DFT results

Calculations on a neutral Y vacancy defect (VY) (site 1 of 2) in Sc2Y3AlN6 (scandium yttrium aluminum nitride) (P2/m, #10) (24-atom cell) with GGA-PBE yield a computed widest gap near the Fermi level of 0.671 eV and a computed gap between filled and empty levels of 0.000 eV.